compound; space group; method; result
CrNiSi (chromium nickel silicide); #62; DFT (r2SCAN); volume 12.3 Å³ per atom
intermetallic CaLaCu2Ga2; #164; DFT (r2SCAN); "permittivity at 633 nm (ε1) -11; permittivity at 633 nm (ε2) 10"
La5Zn2Si (lanthanum zinc silicide); #140; DFT (r2SCAN); "mean Bader basin volume (La) 27.5 Å³; mean Bader basin volume (Zn) 28.0 Å³; mean Bader basin volume (Si) 34.7 Å³"
InGaS2 (indium gallium sulfide); #140; DFT (r2SCAN); "mean Bader basin volume (In) 24.8 Å³; mean Bader basin volume (Ga) 12.4 Å³; mean Bader basin volume (S) 28.3 Å³"
WMn3B4 (tungsten manganese boride); #6; r2SCAN + spin-orbit coupling; "magnetic anisotropy constant 1.46 MJ/m³; magnetic anisotropy energy 0.22 meV per magnetic atom; magnetic anisotropy field 3.2 T; magnetic hardness parameter 1.17; bound on the energy product 266 kJ/m³; spin magnetisation 1.16 T"
NaCr2AmO8; I-4m2; DFT (r2SCAN); site moments (Am) 5.38 μB
K2NiP2 (potassium nickel phosphide); #63; DFT (r2SCAN); bulk modulus 27 GPa
La2NiPdN (lanthanum nickel palladium nitride); #123; DFT (r2SCAN); "interband ε2 (3 eV) 8.9; interband ε2 (5 eV) 6.6"
TiNbNi6; P-6m2; DFT (r2SCAN); "nearest neighbours (Ni–Ni) 2.46 Å; nearest neighbours (Nb–Ni) 2.54 Å; nearest neighbours (Ti–Ni) 2.54 Å"
intermetallic Pd2Zn3Al2; #12; DFT (r2SCAN); volume 14.1 Å³ per atom
Cu2MgO4 (copper magnesium oxide); #141; DFT (r2SCAN); formation energy -1.25 eV per atom
BaRh6SiSb3; #187; DFT (r2SCAN); "unscreened plasma energy of free electrons 3.24 eV; lowest plasmon 16.45 eV; sunlight absorbed by an opaque piece 46 %; daylight through a 10 nm film 21 %; width of hyperbolic range 0.00 eV; mean interband ε2 from 800 to 2500 nm 28"